Simulation summary

With DFT (r2SCAN), we obtain for Li2YScSe2S2 [P2/m] an average distance d_avg from Se to the 6 nearest atoms of 2.741 Å and an average distance d_avg from S to the 6 nearest atoms of 2.743 Å.